First-principles data

According to optB86b-vdW, a parallel bilayer of InSe in AbbA AbbA stacking (at +2% biaxial strain, sites lettered from the bottom, anions in capitals) (remark: not checked against measurements; sensitive to the choice of valence shells) has an energy relative to AbbA BccB stacking of 103.71 meV per unit cell and an interlayer spacing between the facing atomic planes of 3.775 Å. At the r²SCAN+rVV10 level, a parallel bilayer of GaSe-type AlTe on InSe with its upper layer shifted 7/12 of the cell's long diagonal from AbbA AbbA stacking (sites lettered from the bottom, anions in capitals, strained to a common lattice, AbbA BccB is at 1/3) (remark: not checked against measurements) shows an energy relative to AbbA BccB stacking of 11.63 meV per unit cell, an interlayer spacing between the facing atomic planes of 3.427 Å and an electrostatic potential step (vacuum above minus below) of 109.4 mV. At the r²SCAN+rVV10 level, a bilayer of GaSe-type In2SSe (S-In-In-Se from the bottom) on InSe in AbbA AbbA stacking (registry given bottom first, anions in caps, strained to a shared lattice constant a) (remark: not checked against measurements) shows an energy relative to AbbA BccB stacking of 89.04 meV per unit cell, an interlayer spacing between the facing atomic planes of 3.832 Å and an electrostatic potential step (vacuum above minus below) of 190.2 mV.